First-principles data

[r2SCAN] Ru₆Cu₂IrCo₆ (space group Cm, no. 8), uniaxial strain ε = -0.8% along [001] (remark: not the ground state): longest Co–neighbour distance in the first coordination sphere = 2.638 Å, average lateral strain = 0.178 %